Formula; System; Theory; Remark; C_Q(¹⁷O) [MHz]; EFG asymmetry parameter η
InGaZnO4 in the amorphous state; "O atom (bonded to 1 In, 1 Ga and 2 Zn; 2.66 Å from the defect) at interstitial H (charge -1; as H on metal; nearest metals Zn at 1.7 Å, In at 1.8 Å, Ga at 2.9 Å, Zn at 3.0 Å and In at 3.2 Å)"; DFT-r2SCAN; "such values missed their lab check; a learned potential made the glass; usually not the lowest form at this charge; includes a lasting rearrangement of the glass"; 3.47; 0.57